Calculated properties

| Crystal | Symmetry | Case | Method | Distance from the Mo atom to its nearest neighbour, P (charge +1) [Å] | Displacement of the Mo atom from the lattice site (charge +1) [Å] | Distance from the Mo atom to its nearest neighbour, P (charge -1) [Å] | Displacement of the Mo atom from the lattice site (charge -1) [Å] |
|---|---|---|---|---|---|---|---|
| cubic ordered Ga$_{0.25}$Al$_{0.75}$P | P$\bar{4}$3m | Mo$_\text{Al}$, an ordered alloy | r2SCAN | 2.39 | 0.01 | 2.36 | 0.00 |